Simulation summary

With B3LYP-D4/C-PCM, we obtain for the second intermediate species formed when an aqueous HF2⁻ ion breaks the molybdenum–oxygen bond of the MoO3 model compound MoO2(OH)-OMoO2OH (1 further explicit water, etchant at 1 mol/L, a path on which the metal first binds the new group; at this point: with the bond whole and a new group other than water on the metal) a Mo-O distance (bond to the leaving group) of 1.983 Å.